We ran DFT-LDA on In3AlP3As (Amm2) and found that its density of states within about 0.2 eV of the Fermi energy is 0.523 states/eV per atom.

We ran r2SCAN meta-GGA on tetragonal hafnium dihydride and found that its density of states within about 0.2 eV of the Fermi energy is 0.165 states/eV per atom and its mean Fermi velocity ⟨vF⟩ is 5.219 10⁵ m/s.

We ran PBE+D3 on GaB3SbN3 (R3m, No. 160) (remark: doubtful) and found that its direction-averaged hole mass mh (harmonic mean) is 1.560 mₑ.

We ran DFT (PBEsol) on HfZrSr2O6 (Amm2, No. 38) and found that its computed bandgap energy is 3.5 eV.